{"formula": "scandium–strontium neutral-atom pair in isolation", "case": "lowest-lying state found, central collision (b = 0), energy in the centre-of-mass frame", "xc": "scalar-relativistic MP2", "remark": "not checked against measurements; less sure, as one determinant describes the pair poorly", "distance of closest approach (at 1 eV) [Å]": 2.724, "distance of closest approach (at 3 eV) [Å]": 2.258}
{"formula": "yttrium nickel borocarbide", "sg": "No. 139", "case": "geometry optimized at the r²SCAN level", "xc": "DFT-HSE06", "ballistic conductance per area (across the (001) plane) [×10¹⁵ S/m²]": 0.582, "ballistic conductance per area (across the (100) plane) [×10¹⁵ S/m²]": 0.739, "ballistic conductance per area (across the (110) plane) [×10¹⁵ S/m²]": 0.786, "ballistic conductance per area (across the (101) plane) [×10¹⁵ S/m²]": 0.734, "ballistic conductance per area (across the (111) plane) [×10¹⁵ S/m²]": 0.775}
{"formula": "non-crystalline sp² BN", "case": "one Cl2 molecule, at the minimum-energy site of one simulation cell, centre 2.63 Å from the closest atom of the guest-free glass, closest contact Cl···N = 2.40 Å", "xc": "r2SCAN on r2SCAN+rVV10 geometries", "remark": "not checked against measurements; the glass is a bond-switching model; for the intact gas, which may also react with the glass", "solution energy (from the free gas, negative if bound) [eV]": 1.10}
{"formula": "reaction RhCp(CO)2* + O* → Rh(cyclo[CCHCHCHCH])(CO)2* + OH* on Rh(211)", "xc": "rev-vdW-DF2", "remark": "this method missed its lab check; a bond is so stretched that an adsorbate may be little more than its pieces; the barrier may be far too high, as the path may not begin at the reactant's lowest pose", "activation barrier from the separately adsorbed reactants [eV]": 1.53}